Computed values

Pd2ScTi (No. 123), neutral antisite Sc on the Pd sublattice, simulation box of 32 atoms by vdW-DF3-opt2 → electronic DOS in a window of about ±0.4 eV centered on the Fermi energy 1.178 states/eV per atom
Cu3In (No. 139), Pd replacing Cu (site 2 of 2), site fraction 1/24 by r2SCAN → lattice constant a 3.823 Å, unit cell dimension c 7.623 Å, average distance from the dopant site to its 12 nearest neighbors 2.736 Å, lattice volume change on a per-atom basis 0.785 %
Sc2S3 (scandium sesquisulfide) (No. 70), (010) surface, 10.3-Å-thick slab by r2SCAN → E_vac − E_CBM 4.31 eV
AgAu2 (No. 139), neutral vacancy on the Ag sublattice, simulation box of 27 atoms by HSE06 → electronic DOS in a window of about ±0.4 eV centered on the Fermi energy 0.221 states/eV per atom
FePt2 (I41/amd), (101) surface, 7.6 Å film by r2SCAN → electronic DOS in a window of about ±0.2 eV centered on the Fermi energy 0.682 states/eV per atom, spin polarization around the Fermi energy -29.13 %, maximum atom-resolved spin moment 3.537 Bohr magnetons
In5Ir(100) slab (No. 140), 7.1-Å-thick slab by PBEsol → electronic DOS in a window of about ±0.2 eV centered on the Fermi energy 0.657 states/eV per atom
Cd5HgO6(010) slab (No. 12), 10.0-Å-thick slab by r2SCAN → computed bandgap energy 0.00 eV
Au3Mg8Rh (No. 12) by PET-MAD-S 1.6 (machine-learned potential) → formation enthalpy -0.44 eV per atom
MoSb4V (No. 8) by r2SCAN+SOC → electronic DOS in a window of about ±0.4 eV centered on the Fermi energy 0.480 states/eV per atom
TiCr2, (10-10) film, about 8 Å thick, with Mo for the outermost Cr by HSE06 → work function Φ 3.98 eV
Ag2BaPd(11-20) slab (No. 166), 9.3-Å-thick slab by TM (remark: doubtful: it includes the strain energy of another functional's geometry) → specific surface energy 0.96 J m⁻²
GeSi2Sn (No. 164), neutral antisite Si on the Sn sublattice, pure-element reservoirs, 32-atom supercell by r2SCAN → E_form -0.18 eV